First-principles data

Ta in Im-3m (fully relaxed (112)[-1-11] shear deformation) was studied in r2SCAN (remark: this method missed its lab check; in r2SCAN an instability sets in before the peak), where its ideal shear strength (ISS) taken as the first peak in true stress equals 6.19 GPa and its theoretical strength as a fraction of the shear modulus (τth/μ) equals 0.109.